PBE gives Na2Al2Sb2O7 [P-3] a theoretical band gap of 3.2 eV. r2SCAN predicts that EuMnBi2 [I4/mmm] has a net magnetic moment of 0.0 μB/atom. PBE predicts that rhombohedral CsPbF3 has a density of 5.66 g/cm³, an energy above competing phases of -39 meV/atom and a cohesive energy of 3.94 eV/atom. When CsPbF3 (Pm-3m) is measured, the density is 6 g/cm³. r2SCAN+rVV10 gives KNaSb2O6 [I-42m] a density of 5.59 g/cm³, an energy above competing phases of 83 meV/atom and a cohesive energy of 4.23 eV/atom.